Formula, Symmetry, Case, Functional, Remark, ⁹¹Zr dipolar hyperfine term T (A∥ = a_iso + 2T) [MHz]
m-hafnium oxide, -, "Cu_i–Zr_Hf complex, charge +2, spin 1/2, about C1 symmetry, nucleus: Zr with 7 O at 2.04 to 2.26 Å, part of the defect, 3.8 Å from the atom with the most spin", r²SCAN on HSE06 geometries, hardly checked against measurements for such a metal; the isotropic part lacks core polarization; in a test radical the isotropic part was over 25% off the all-electron value, -0.84
monoclinic zirconia, -, "La_Zr–Cl_O complex, charge -1, spin 1/2, on the O site with 3 Zr at a mean 2.09 Å, about C1 symmetry, nucleus: Zr with 6 O at 2.05 to 2.30 Å and 1 Cl at 2.49 Å, with the most spin", r²SCAN on HSE06 geometries, "hardly checked against measurements for such a metal; the orbital term is left out, and may be large; the isotropic part lacks core polarization; in a test radical the isotropic part was over 25% off the all-electron value", 8.21
ordered Hf0.5Zr0.5O2, Pc, "W_Hf–La_Zr complex, polar orthorhombic phase, Hf and Zr in alternate (001) planes, charge -3, spin 1, about C1 symmetry, nucleus: Zr with 7 O at 2.06 to 2.22 Å, 3.46 Å from the atom with the most spin", DD-PBE0 on HSE06 geometries, hardly checked against measurements for such a metal; the isotropic part lacks core polarization, -0.46
zircon-type ZrSiO4, -, "N_O–N_O complex, charge -1, spin 1/2, about C1 symmetry, nucleus: Zr with 2 N at 2.04 to 2.26 Å and 6 O at 2.17 to 2.38 Å, 2.26 Å from the atom with the most spin", DD-PBE0 on HSE06 geometries, this charge is never the stable one; the isotropic part lacks core polarization, 0.50